Computed values

Crystal, Space group, Case, Theory, Remark, Result, experiment
In2Te, "Pnma, orthorhombic", -, r2SCAN+rVV10, -, cell volume per atom 32.2 Å³/atom, -
rock-salt ScS, Fm-3m, -, GGA-PBEsol, -, modulus of elasticity in shear 58 GPa; E 149 GPa, -
Cu4Tm3Ge4, "Immm, orthorhombic", -, r²SCAN, 4f moments left out, magnetization M 0.00 μB/atom, -
InCu4Ca, "F-43m, cubic", -, the RPA on formation and cohesion (on r2SCAN's orbitals), from fcc In, energy of formation from the elements within the RPA -0.185 eV per atom, -
CsBa2Ga2F11, I4/mmm, -, HSE, -, calculated direct band gap 8.72 eV; calculated Eg^SOC 8.58 eV, -
PbSiF6, R-3, (11-26) surface, r²SCAN, -, surface formation energy 0.33 J/m^2, -
Ni8Fe3, "C2/m, monoclinic", (010) surface, r²SCAN, -, surface formation energy 2.60 J/m^2, -
InPd2Ba, "Pmmn, orthorhombic", -, DFT-LDA, -, B0 55 GPa, -
Fe2Sr2Ge2N, "C2/m, monoclinic", -, r²SCAN, -, magnetization M 0.00 μB/atom, -
B1 CaO, -, -, "diffusion Monte Carlo on cohesion (with LDA's fixed nodes, against r2SCAN)", -, diffusion Monte Carlo correction to the cohesive energy -0.17 eV per atom, -
Li4Fe3GaO8, R-3m, -, r2SCANh, -, magnetization M 0.94 μB/atom, -
In2TeS4, "I4/m, tetragonal", -, r2SCAN+rVV10, -, cell volume per atom 25.6 Å³/atom, -
Cr2CdSe3S, "Imm2, orthorhombic", -, r²SCAN, -, mass density 5.30 g cm⁻³; E_compound − E_competing phases 8 meV per atom; cohesive energy per atom 3.53 eV per atom, -
Mo2S3, "P2_1/m, monoclinic", -, r²SCAN, the magnetic order is undecided, maximum atomic magnetic moment μ_max 0.10 μ_B; saturation magnetization 0.02 T; magnitude of the spin polarisation P at the Fermi energy 33 %; energy advantage of parallel spin alignment over the best alternative arrangement 4 meV per magnetic atom, -
Heusler MnCo2Ge, -, -, r²SCAN, -, maximum atomic magnetic moment μ_max 3.17 μ_B; saturation magnetization 1.27 T; magnitude of the spin polarisation P at the Fermi energy 80 %; energy advantage of parallel spin alignment over the best alternative arrangement 150 meV per magnetic atom, "ordered moment = 3.61 μB (for Mn, spin moment, neutron scattering), saturation magnetisation = 1.259 T (L21)"
spinel Cr2MgO4, -, (100) surface, r²SCAN, may be polar, surface formation energy 2.02 J/m^2, -